tetragonal strontium nickel antimonide SrNi₂Sb₂ in P4/nmm, (100) slab, 8.9 Å film / GGA-PBEsol / work function: 3.92 eV
potassium zirconium telluride KZrTe₂, (11-20) thin film, about 8 Å thick (on the ordered crystal's own axes) / GGA-PBEsol / work function: 3.45 eV
orthorhombic Nb₂Pd intermetallic in Fmmm, (100) slab, 7.2 Å film / HSE / work function: 3.72 eV
monoclinic Pt₅Ag₆ intermetallic in C2/m, (100) slab, 9.1 Å film / HSE (remark: doubtful) / work function: 5.23 eV
orthorhombic Ti₃SiO in Cmcm, (110) slab, 6.0 Å film / GGA-PBEsol / work function: 3.56 eV
Ca3Ga2Ge4 in C2/m, (010) surface, 8.2 Å film / GGA-PBEsol (remark: doubtful: the cells may differ in a second way, such as a distortion that only some of them made, so their differences needn't come from the stated change) / work function: 3.62 eV
monoclinic La₂NiAgZn intermetallic in P2₁/m, (001) slab, 20.7 Å film / SG4 / work function: 2.83 eV
tetragonal Sc₄CoCu₃ intermetallic in P4/mmm, (110) slab, 6.7 Å film / r²SCAN (remark: doubtful) / work function: 3.60 eV
tetragonal scandium zirconium nitride Sc₄ZrN₄ in I4/m, (101) slab, 11.4 Å film / BEEF-vdW / work function: 3.21 eV
rhombohedral Ru₅Ni₂ intermetallic in R-3m, (11-20) slab, 6.6 Å film / HSE / work function: 4.43 eV
tetragonal scandium zirconium germanide ScZrGe in P4/nmm, (001) slab, 22.5 Å film / r²SCAN / work function: 3.10 eV
hexagonal UPt₃ intermetallic in P6₃/mmc, (0001) slab, 7.4 Å film / r²SCAN (remark: doubtful: the cell isn't fully relaxed) / work function: 4.37 eV